Calculated properties

We ran r2SCAN+rVV10 on a GdGaO₃(001)/PrN(100) junction and found that its work of separation per unit area is 1.00 J/m^2, its d_min (film–substrate) is 2.33 Å and its interfacial dipole energy is 0.19 eV.
We ran r2SCAN+rVV10 on an Y₂Si₂O₇(010)/GdNbO₄(110) junction and found that its work of separation per unit area is 2.26 J/m^2, its d_min (film–substrate) is 2.23 Å and its interfacial dipole energy is -0.05 eV.
We ran r2SCAN+rVV10 on F-43m ZrCoBi(100) on P42/m PdS(001) and found that its work of separation per unit area is 2.47 J/m^2, its d_min (film–substrate) is 2.13 Å and its interfacial dipole energy is -1.51 eV.
When Cmcm BaPd(010) on P42/mnm RuO2(110) is calculated with r2SCAN+rVV10, the work of separation per unit area is 2.11 J/m^2, the d_min (film–substrate) is 2.56 Å and the contact potential difference Φ(film) − Φ(substrate) is -3.34 eV.
When an Ir(100)/MnSe(100) junction is calculated with r2SCAN+rVV10 (remark: this method failed a lab check: work of separation), the work of separation per unit area is 2.35 J/m^2.
We ran r2SCAN+rVV10 on a NbPd₃(001)/ZnAs₂(100) junction (remark: this method failed a lab check: work of separation) and found that its work of separation per unit area is 2.22 J/m^2.
We ran r2SCAN+rVV10 on a ZnSnAs₂(100)/TlAsS₂(001) junction and found that its work of separation per unit area is 0.40 J/m^2, its d_min (film–substrate) is 2.55 Å and its interfacial dipole energy is 0.59 eV.
We ran r2SCAN+rVV10 on P63/mmc Co(0001) on R-3m KNdTe2(0001) (remark: this method failed a lab check: work of separation) and found that its work of separation per unit area is 0.36 J/m^2.
When a CdTe(110)/InGaSb₂(100) [zincblende (110)] junction, lattice match 3 is calculated with r2SCAN+rVV10, the work of separation per unit interface area is 0.44 J/m^2, the closest approach of atoms across the junction is 2.55 Å and the dipole at the interface is -0.03 eV.
When R-3m Bi(0001) on P63/mmc WS2(0001) is calculated with r2SCAN+rVV10 (remark: this method failed a lab check: work of separation), the work of separation per unit area is 0.29 J/m^2.
When Pnma Ni2Si(100) on Pnna GeAsSe(001) is calculated with r2SCAN+rVV10 (remark: this method failed a lab check: work of separation), the work of separation per unit area is 1.66 J/m^2.
When an AuSn₄(010)/MgH₂(100) junction is calculated with r2SCAN+rVV10 (remark: this method failed a lab check: work of separation), the work of separation per unit area is 0.55 J/m^2.
When a Sr₃SiO(010)/CdP₂(010) junction is calculated with r2SCAN+rVV10, the work of separation per unit area is 1.74 J/m^2, the d_min (film–substrate) is 2.19 Å and the interfacial dipole energy is -1.48 eV.
We ran r2SCAN+rVV10 on a MgV₂O₆(001)/rhombohedral GeTe(11-20) junction and found that its work of separation per unit area is 0.55 J/m^2, its d_min (film–substrate) is 1.81 Å and its interfacial dipole energy is -0.33 eV.
We ran r2SCAN+rVV10 on LaGaO₃(120) with a Pt(001) overlayer (remark: this method failed a lab check: a work of adhesion's change between two substrates) and found that its interface separation energy is 1.45 J/m^2, its Wad (capped at 2γ_metal) is 1.45 J/m^2 and its Young–Dupré contact angle is 115 degrees.
We ran r2SCAN+rVV10 on a CoSi₂(111)/Cu(111) junction and found that its work of separation per unit area is 3.15 J/m^2, its d_min (film–substrate) is 2.20 Å and its contact potential difference Φ(film) − Φ(substrate) is 0.30 eV.
When Pnma GeS(100) on F-43m BAs(110) is calculated with r2SCAN+rVV10, the work of separation per unit area is 0.84 J/m^2, the d_min (film–substrate) is 1.91 Å and the interfacial dipole energy is -0.66 eV.
When CaSnO₃(001) with a Bi(0001) overlayer is calculated with r2SCAN+rVV10 (remark: this method failed a lab check: a work of adhesion's change between two substrates), the interface separation energy is 0.47 J/m^2 and the Wad (capped at 2γ_metal) is 0.47 J/m^2.
We ran r2SCAN+rVV10 on Cmcm ZrSi2(010) on Fm-3m SrTe(100) (remark: this method failed a lab check: work of separation) and found that its work of separation per unit area is 0.85 J/m^2.
We ran r2SCAN+rVV10 on an Y₂C₃(100)/Al(100) junction and found that its work of separation per unit area is 1.78 J/m^2, its d_min (film–substrate) is 2.03 Å and its contact potential difference Φ(film) − Φ(substrate) is -1.26 eV.
When P42/mnm MgF2(110) on Cmcm InVO4(010) is calculated with r2SCAN+rVV10, the work of separation per unit area is 0.59 J/m^2, the d_min (film–substrate) is 2.02 Å and the interfacial dipole energy is 0.56 eV.
When a CsCl(100)/Pb₂ZrTiO₆(110) [perovskite (100)] junction is calculated with r2SCAN+rVV10, the work of separation per unit area is 0.56 J/m^2, the d_min (film–substrate) is 2.62 Å and the interfacial dipole energy is 0.01 eV.
We ran r2SCAN+rVV10 on a Mg₃NF₃(100)/AlSb(110) junction and found that its work of separation per unit area is 0.76 J/m^2, its d_min (film–substrate) is 1.96 Å and its interfacial dipole energy is -2.02 eV.
We ran r2SCAN+rVV10 on an Ir(111)/Ni(111) junction and found that its work of separation per unit area is 4.87 J/m^2, its d_min (film–substrate) is 2.37 Å and its contact potential difference Φ(film) − Φ(substrate) is 0.55 eV.